Simulation summary

r2SCAN meta-GGA run on LaFe2 [Fd-3m], neutral V_La center, supercell size: 24 atoms finished: mean density of states in a window of roughly ±0.4 eV centred on EF = 0.836 states/eV per atom, spin polarisation near the Fermi level = -52.91 %, largest single-site spin moment (m_max) = 2.802 μ_B